Calculated properties

When InSn₃Y₂ (space group Cmmm) is calculated with r²SCAN, the average QTAIM charge of Y is 1.51 e, the average QTAIM charge of In is -0.31 e and the average QTAIM charge of Sn is -0.90 e.
When ScCo2Ge2 (space group I4/mmm) is calculated with r²SCAN, the Sc 3d partial density of states at the Fermi level per eV per Sc atom is 0.58, the Co 3d partial density of states at the Fermi level per eV per Co atom is 0.51, the Ge 4s partial density of states at the Fermi level per eV per Ge atom is 0.017 and the Ge 4p partial density of states at the Fermi level per eV per Ge atom is 0.14.